Calculated properties

[DFT-r2SCAN] amorphous InGaZnO4, O atom (bonded to 3 In and 1 Ga; 3.35 Å from the defect) at an O vacancy holding one H (charge +1; as H on metal; the missing O was bonded to 3 In and 1 Zn; nearest metals Zn at 1.8 Å, In at 2.1 Å, In at 2.4 Å, In at 2.5 Å and Ga at 3.6 Å) (remark: not checked against measurements; a learned potential made the glass; without the cell's charged background, about 0.2 eV higher per unit of positive charge; with the core hole its sign may differ): initial-state contribution to the O 1s binding energy shift from the average over O atoms in the defect-free film = 0.30 eV, O 1s binding energy shift in the initial-state approximation, relative to the same atom without the defect = 0.05 eV